{"compound": "Ta₃B₂", "space_group": "P4/mbm", "system": "(101) facet, 7.2 Å thin film", "method": "PBEsol", "surface energy [J m-2]": 3.9}
{"compound": "AuAgSn₂", "space_group": "P2₁/m", "system": "(001) facet, 21.1 Å thin film", "method": "vdW-DF", "remark": "doubtful: it includes the strain energy of another functional's geometry", "surface energy [J m-2]": 0.5}
{"compound": "AuCu₃Sn₂Bi₂", "space_group": "P3m1", "system": "(112̄0) facet, 10.7 Å thin film", "method": "PBEsol", "surface energy [J m-2]": 0.8}
{"compound": "ZrCoSi", "space_group": "Pnma", "system": "(001) facet, 14.1 Å thin film", "method": "r2SCAN+SOC", "remark": "doubtful: it includes the strain energy of another functional's geometry", "surface energy [J m-2]": 2.7}
{"compound": "K₆AsBi", "space_group": "P6̄m2", "system": "(112̄0) facet, 5.9 Å thin film", "method": "r2SCAN", "surface energy [J m-2]": 0.2}
{"compound": "ScPd2Ga", "space_group": "P63/mmc", "system": "(11-20) surface, 10.6 Å film", "method": "PBEsol", "surface energy [J m-2]": 1.5}
{"compound": "Ir₂Si", "space_group": "Pnma", "system": "(001) facet, 11.5 Å thin film", "method": "LDA", "remark": "doubtful: it includes the strain energy of another functional's geometry", "surface energy [J m-2]": 2.5}
{"compound": "LaYRuCu", "space_group": "F-43m", "system": "(110) surface, 4.9 Å film", "method": "HSE06", "remark": "doubtful: it includes the strain energy of another functional's geometry", "surface energy [J m-2]": 0.8}
{"compound": "Cs₂TaBr₂I₄", "space_group": "C2/m", "system": "(110) facet, 12.9 Å thin film", "method": "SevenNet-l3i5 (machine-learned potential)", "surface energy [J m-2]": 0.0}
{"compound": "SrMgZn₂F₈", "space_group": "Cmmm", "system": "(100) facet, 10.1 Å thin film", "method": "HISS", "remark": "doubtful: it includes the strain energy of another functional's geometry", "surface energy [J m-2]": 0.6}
{"compound": "Ca₅AuZn₄", "space_group": "P4/mmm", "system": "(110) facet, 7.6 Å thin film", "method": "SG4", "remark": "doubtful: it includes the strain energy of another functional's geometry", "surface energy [J m-2]": 0.8}
{"compound": "PdAuIn2", "space_group": "P4/mmm", "system": "(110) surface, 9.4 Å film", "method": "BEEF-vdW", "remark": "doubtful: it includes the strain energy of another functional's geometry", "surface energy [J m-2]": 0.4}
{"compound": "L12 NbRh₃", "system": "(111) facet, 6.7 Å thin film", "method": "HSE06", "remark": "doubtful: it includes the strain energy of another functional's geometry", "surface energy [J m-2]": 2.7}
{"compound": "TaNiGa", "space_group": "P6̄m2", "system": "(112̄0) facet, 6.2 Å thin film", "method": "PBEsol", "surface energy [J m-2]": 2.4}
{"compound": "PtNiZn₃", "space_group": "C2/c", "system": "(001) facet, 8.6 Å thin film", "method": "PBEsol", "surface energy [J m-2]": 1.4}
{"compound": "BaIrNiZn", "space_group": "R3m", "system": "(11-20) surface, 4.3 Å film", "method": "r2SCAN", "surface energy [J m-2]": 1.2}